First-principles data

| Compound | Symmetry | System | Functional | Result |
|---|---|---|---|---|
| ordered Sr2PCl0.5Br0.5 | P2/m, No. 10 | - | RS-DDH | computed energy gap 2.62 eV |
| hafnium trisulphide (HfS3) | P21/m, No. 11 | - | r2SCAN+D3(BJ) | mean nearest-neighbour (NN) distance of hafnium for a coordination number of 8 2.610 angstrom |
| SbTeBr | C2/m, No. 12 | neutral bromine vacancy, 36-site supercell | HSE06+D3(BJ) | computed maximum bandgap in the neighbourhood of the Fermi energy 0.590 eV; computed occupied-unoccupied gap 0.000 eV |
| TiMnFeAl | F-43m, No. 216 | - | GGA-PBEsol | unit cell dimension a 5.816 angstrom; crystal density 6.269 g/cm3; mean distance to the closest neighbouring atom 2.518 angstrom; shortest interatomic distance 2.518 angstrom |
| In4AsSb3 | P3m1 | neutral In vacancy (site 1 of 4), 32-atom cell | HSE12s | density of states within about 0.4 eV of the Fermi energy 0.293 states/eV per atom |
| Y2PdGe2 | P4/mbm | (100) surface, 13.5 Å film | GGA-PBEsol | density of states within about 0.2 eV of the Fermi energy 0.554 states/eV per atom |
| LaIr2Al2 | - | (100) film, about 8 Å thick (on the ordered crystal's own axes), with In for the outermost Al | HSE06 hybrid DFT | density of states within about 0.2 eV of the Fermi energy 0.363 states/eV per atom |
| ordered Ta1.5Nb0.5O5 | Cm, No. 8 | - | HSE06 hybrid DFT | computed maximum bandgap in the neighbourhood of the Fermi energy 3.049 eV; computed occupied-unoccupied gap 3.049 eV |